First-principles data

SevenNet-0 (machine-learned potential) run on Cu2RbCsO4 (space group Amm2) (remark: without LO-TO splitting) finished: highest Γ-point phonon frequency = 585 cm⁻¹
DFT-LDA run on Al3CuPt(11-20) surface (space group P3m1), 8.5 Å thick film (remark: doubtful: it includes the strain energy of another functional's geometry) finished: surface energy γ = 1.60 J m⁻²
HSE run on InAlO3 (space group P63/mmc), (10-10) surface, 11.3 Å film finished: calculated bandgap = 2.82 eV
HSE run on WTiNaO4 (space group P3m1), 2D sheet, 2L finished: largest on-site spin moment = 0.405 Bohr magnetons
GGA-PBEsol run on InGaPAs (space group Pm) finished: lattice parameter along the a axis = 5.750 angstrom, cell length b = 4.068 angstrom, lattice parameter c = 8.175 angstrom, D_calc = 5.044 g/cm^3, avg. NN distance r_NN = 2.426 angstrom, lattice parameter β (conventional cell) = 90.15 degrees
DFT-LDA run on MoSeTe (space group P63mc) finished: electron band mass = 0.47 m0
GGA-PBEsol run on MgSnZn2O4 (space group P1) finished: cell volume per atom = 13.1 Å3/atom
MACE-MPA-0 (machine-learned potential) run on WAs2 (space group C2/m), neutral As-site vacancy (8-fold site), As-rich case, periodic cell with 36 atoms finished: defect formation energy = 1.82 eV
WC run on Pt6ZnSn (space group P4/mmm) finished: electronic density of states near the Fermi level (within about 0.4 eV) = 0.643 states/eV per atom
GGA-PBEsol run on CdPbSe2 (space group R-3m) finished: lattice parameter along the a axis = 4.155 angstrom, lattice parameter c = 20.26 angstrom
GGA-PBE run on PbSbAsO6 (space group P312) finished: D_calc = 6.472 g/cm^3, avg. NN distance r_NN = 1.977 angstrom, lattice parameter along the a axis = 5.186 angstrom, lattice parameter c = 5.505 angstrom, average distance from As to its 6 nearest neighbors = 1.884 angstrom, average distance from Sb to its 6 nearest neighbors = 2.017 angstrom
HSE06@PBE run on Cd3S2Se (space group P3m1), (11-20) surface, 4.3 Å film finished: calculated bandgap = 2.87 eV
RPBE run on FeMnTe2(11-20) surface (space group P-3m1), 8.3 Å thick film finished: electron work function = 4.57 eV
DFT-LDA run on AlSi5Ge6 (space group Cm), middle dopant–dopant configuration (remark: doubtful) finished: E(pair) − E(isolated defects) = 0.086 eV
rSCAN run on Hf3S4Se2 (space group P-3m1), As substituting for S (site 1 of 2), 25% As (remark: doubtful) finished: net magnetic moment of the simulation cell (spin only) = 0.060 Bohr magnetons, largest on-site spin moment = 0.018 Bohr magnetons
GGA-PBE run on MoWNb2S8 (space group P-6m2), Br substituting for S (site 1 of 4), 1 in every 24 substituted (remark: doubtful: it includes the strain energy of another functional's geometry) finished: substitutional energy = -0.23 eV
r²SCAN run on In2TeSe (space group R3m), 2D sheet, 2L (remark: doubtful) finished: ionization potential = 5.31 eV
WC run on α-W(110) surface, 6.7 Å thick film finished: electron work function = 4.92 eV; vs measured: work function = 5.15 eV (bcc, single crystal, (110) face, contact potential difference)
GGA-PBE run on chalcopyrite ZnSiP2(110) surface, 9.5 Å thick film (remark: doubtful: it includes the strain energy of another functional's geometry) finished: surface energy γ = 0.82 J m⁻²
GGA-PBEsol run on SnHfO4(001) surface (space group P21/c), 5.4 Å thick film finished: calculated bandgap = 2.29 eV
r²SCAN run on epsilon-Fe(0001) surface, 9.6 Å thick film (remark: doubtful: it includes the strain energy of another functional's geometry) finished: surface energy γ = 3.19 J m⁻²; vs measured: Fe (Im-3m): mean surface energy = 1.95 J/m²
GGA-PBE run on Pt2GeSi(010) surface (space group P21/m), 3.7 Å thick film finished: surface energy γ = 0.87 J m⁻²
MACE-MPA-0 (machine-learned potential) run on Pd2GeSi (space group Pmc21) finished: Voigt–Reuss–Hill shear modulus = 49.78 GPa, E_VRH = 131.6 GPa, Hill-averaged Poisson ratio = 0.322, polycrystalline longitudinal sound velocity = 4.757 km/s, v_t (polycrystal) = 2.436 km/s, elastic Debye temperature θ_D = 325.7 K
rev-vdW-DF2 run on WMo3S2Te6 (space group Pm) finished: D_calc = 7.628 g/cm^3, avg. NN distance r_NN = 2.572 angstrom, lattice parameter along the a axis = 5.943 angstrom, cell length b = 3.442 angstrom, lattice parameter c = 13.85 angstrom, lattice parameter β (conventional cell) = 90.02 degrees